Zn2Pt2Mn (space group Cmmm, No. 65)
functional: r²SCAN
absolute local spin moment on Mn including SOC: 4.01 μB